DFT results

1. Ga₂InP₃ (space group P3m1, no. 156), (112̄0) plane strained biaxially by -3.6%: DFT-PBE (remark: without LO-TO splitting) top zone-centre optical mode 385 cm-1